formula; space group; case; functional; remark; result
wurtzite ZnO; P63mc; Hf on Zn's site, charge +2; PBEsol (partly with r2SCAN force constants) + T-matrix; "not checked against measurements; the defect's scattering is probably a little low; a charged defect's resonance can depend on the cell's size; the change in the bonds probably reaches beyond the atoms calculated"; lowest resonant phonon-scattering frequency, sharp or broad, from the scattering phase shifts 1.5 THz
amorphous mixed oxide of indium, gallium and zinc in the atomic proportions 3:1:1; -; "O atom (bonded to 2 In and 1 Ga; 2.66 Å from the defect) at an O vacancy (charge 0; the missing O was bonded to 2 In, 1 Ga and 1 Zn; nearest metals Ga at 1.4 Å, In at 2.0 Å, In at 2.2 Å, Zn at 2.6 Å and Ga at 3.2 Å)"; DFT (r2SCAN); "such values missed their lab check; a learned potential made the glass; it may ionize in a larger cell"; "¹⁷O quadrupole coupling C_Q (eQV_zz/h) 5.35 MHz; electric-field-gradient (EFG) asymmetry η 0.27"
bare (100) surface of TiN; -; ordered monolayer of the carboxylic acid C12H25NO2 (R-COOH → RCOO* + ½ H2, R = 11-aminoundecyl), packing density 3.74 molecules/nm², 1 per supercell; rev-vdW-DF2; "this kind of calculation missed its lab check; such changes were mostly too negative"; ΔΦ -0.32 eV
gas-phase oxidative addition MoHCp(CO)2 + HCl → MoH2CpCl(CO)2; -; -; PW6B95-D3(BJ)//ωB97X-D3(BJ); the same calculation in ωB97M-V missed its lab check on transition metals' reaction enthalpies; 298 K reaction enthalpy -120.0 kJ/mol
one C atom on free-standing graphene with a Stone-Thrower-Wales defect; -; -; RPBE-D3(0) on r2SCAN+rVV10 geometries; "r2SCAN+rVV10 missed the one such barrier measured; bonds of the sheet break open; only between two bound sites, not for getting free; leaving the opening costs more; changing places with one of the sheet's atoms may be far easier; partly strain, at r2SCAN+rVV10's lattice constant"; crossing barrier through the membrane from the deepest minimum 2.87 eV
hydroxylated α-Al2O3(0001), with 15.3 bridging OH per nm²; -; "reaction O-H* + (O)2AlMe* → (O)3Al* + CH4 (later ligand exchange; following O-H* + AlMe3 → O-AlMe2* + CH4 and then O-H* + O-AlMe2* → (O)2AlMe* + CH4; the grafted Al is bonded to two O and one OH of the surface), 1.37 nm² cell"; ωB97M-V//r2SCAN+rVV10; not checked against measurements; "ΔE to the non-interacting products (reaction energy) 0.16 eV; reaction energy to the separated products at the best site found 0.00 eV; reaction energy with products still adsorbed -0.05 eV; desorption energy of the volatile product 0.22 eV"
ligand-transfer intermediate in the gas-phase reaction TiF4 + Ga(CH3)3 → Ti(CH3)F3 + Ga(CH3)2F; -; 2S+1 = 1, both reactant-side and product-side bonds present; ωB97X-D3(BJ); -; "ΔS with respect to the free reactants at 298 K and 1 bar -160.3 J/(mol K); Hirshfeld charge of the first reactant fragment -0.21 e"
reaction SiCl4* → SiCl3* + Cl* on Si-terminated tetragonal WSi2(112) precovered with 9.6 CO per nm²; -; surface cell area 1.24 nm²; harmonic transition-state theory on optB88-vdW//rev-vdW-DF2; "the same calculation in rev-vdW-DF2 missed its lab check on clean surfaces' barriers; the layer has a lower arrangement that the search missed; the barrier may be too high, as the path starts above the reactants' lowest state; the surface itself rearranges; counts from the reactant's rearranged layer; the top may be too high, as its layer is in a higher form than the reactant's; the search may have missed a lower arrangement of the layer; may include a further rebuilding of the surface; the layer is metastable; the barrier may be too low, as DFT didn't follow the whole path; may be too fast, as any rise to the separated fragments isn't counted"; base-10 logarithm of the reaction probability per incident gas molecule at 300 °C, if not blocked by the layer -12.3